Simulation summary

Formula; Space group; Method; Result
CsK(NO3)2; C2/c; r2SCAN meta-GGA; "electron mass (along [101]) 1.9 m_e; electron mass (along b) 2.4 m_e; electron mass (at 13° from [10−1]) 4.7 m_e"
Ra₂PoSe₂; I4/mmm, No. 139; r²SCAN+rVV10; "electron mass (in the ab plane) 0.83 m_e; electron mass (along c) 0.40 m_e"
NaPdPS₄; I4/mcm, No. 140; r2SCAN meta-GGA; "electron mass (in the ab plane) 0.94 m_e; electron mass (along c) 0.31 m_e"
Sr₄Nb₃O₁₀(PO₄); P1, No. 1; r2SCAN meta-GGA; "electron mass (along a) 0.94 m_e; electron mass (normal to the ac plane) 43 m_e"
MnTcO₄F; C2/m, No. 12; r²SCAN+U; "electron mass (along b) 8.3 m_e; electron mass (along [101]) 12 m_e; electron mass (at 5° from [10−1]) 34 m_e"
Cu6NbVTe8; P-42m; r²SCAN+rVV10; "electron mass (in the ab plane) 1.6 m_e; electron mass (along c) 4.2 m_e"
Cs₅TlBr₆; C2/m, No. 12; r²SCAN+rVV10; "electron mass (at 5° from a) 1.5 m_e; electron mass (along b) 1.6 m_e; electron mass (at 5° from the normal to the ab plane) 4.6 m_e"
BaMn₂Se₃; Cmcm, No. 63; r²SCAN+rVV10; "electron mass (along a) 0.52 m_e; electron mass (along c) 1.1 m_e; electron mass (along b) 1.2 m_e"
TiVO₄; Pmn2₁, No. 31; r²SCAN+U; "electron mass (along a) 0.96 m_e; electron mass (along b) 1.6 m_e; electron mass (along c) 49 m_e"
La₂Hf₂O₅Te₂; I4/mmm, No. 139; r²SCAN+rVV10; electron mass (in the ab plane) 0.36 m_e
TlNpCl₆; P3̄1c, No. 163; r²SCAN+rVV10; "electron mass (in the ab plane) 6.3 m_e; electron mass (along c) 7.8 m_e"
Na₂LiCuTe₂; Ibam, No. 72; r2SCAN meta-GGA; "electron mass (along c) 0.20 m_e; electron mass (along b) 0.20 m_e; electron mass (along a) 0.21 m_e"
Li₃InAs₂; Ibam, No. 72; r2SCAN meta-GGA; "electron mass (along b) 0.28 m_e; electron mass (along c) 0.34 m_e; electron mass (along a) 0.39 m_e"
Cs5PtO2Se; P4/mmm; r²SCAN+rVV10; "electron mass (in the ab plane) 12 m_e; electron mass (along c) 4.5 m_e"
CaGa2Se4; Fddd; r2SCAN meta-GGA; "electron mass (along c) 0.41 m_e; electron mass (along a) 0.53 m_e; electron mass (along b) 1.7 m_e"
C₉H₂₁P; P1̄, No. 2; r²SCAN+rVV10; "electron mass (at 16° from [10−1]) 1.2 m_e; electron mass (at 15° from b) 2.1 m_e; electron mass (at 33° from [111]) 3.4 m_e"
K₄InI₅; I4/mmm, No. 139; r²SCAN+rVV10; electron mass (in the ab plane) 0.24 m_e
NaBaCrF₆; P312, No. 149; r²SCAN+U; "electron mass (in the ab plane) 13 m_e; electron mass (along c) 11 m_e"
CsTbP₄O₁₂; P2₁, No. 4; r2SCAN meta-GGA; "electron mass (at 3° from [101]) 0.55 m_e; electron mass (at 16° from [10−1]) 0.56 m_e; electron mass (along b) 0.57 m_e"
Li₄Sr₃Si₂N₆; C2/m, No. 12; r2SCAN meta-GGA; "electron mass (along b) 0.33 m_e; electron mass (at 21° from [10−1]) 1.4 m_e; electron mass (at 21° from [101]) 3.5 m_e"
KMnF₆; P1̄, No. 2; r²SCAN+U; "electron mass (at 9° from the normal to the bc plane) 1.8 m_e; electron mass (at 2° from b) 3.5 m_e"
MnFeCl₄; C2/m, No. 12; r²SCAN+U+rVV10; "electron mass (along b) 0.90 m_e; electron mass (along a) 7.4 m_e"
RhTeI; P2₁/m, No. 11; r²SCAN+rVV10; "electron mass (at 9° from the normal to the bc plane) 0.24 m_e; electron mass (at 9° from c) 0.49 m_e; electron mass (along b) 0.63 m_e"
Cr₂PaTiO₈; I4̄m2, No. 119; r²SCAN+U; "electron mass (in the ab plane) 1.1 m_e; electron mass (along c) 1.8 m_e"
Sn(SCN)F; Pnma; r²SCAN+rVV10; "electron mass (along a) 0.52 m_e; electron mass (along b) 0.73 m_e; electron mass (along c) 6.1 m_e"
K3(SeO4)F; I4/mcm; r2SCAN meta-GGA; "electron mass (in the ab plane) 0.70 m_e; electron mass (along c) 0.63 m_e"
Li₅NI₂; Immm, No. 71; r2SCAN meta-GGA; "electron mass (along c) 0.43 m_e; electron mass (along a) 0.44 m_e; electron mass (along b) 0.45 m_e"
SrWON₂; Pca2₁, No. 29; r2SCAN meta-GGA; "electron mass (along a) 0.38 m_e; electron mass (along b) 1.1 m_e; electron mass (along c) 7.3 m_e"
MgCo(OH)₂Cl₂; P3m1, No. 156; r²SCAN+U+rVV10; electron mass (in the ab plane) 26 m_e
PbIn₂I₂Br₂; C2/m, No. 12; r²SCAN+rVV10; "electron mass (along b) 0.27 m_e; electron mass (at 11° from a) 0.68 m_e; electron mass (at 11° from the normal to the ab plane) 1.8 m_e"
CuInI₄; I4̄, No. 82; r²SCAN+rVV10; "electron mass (in the ab plane) 0.39 m_e; electron mass (along c) 0.79 m_e"
Ta₂W₂O₁₁; C2, No. 5; r2SCAN meta-GGA; "electron mass (along b) 0.96 m_e; electron mass (at 5° from a) 5.8 m_e"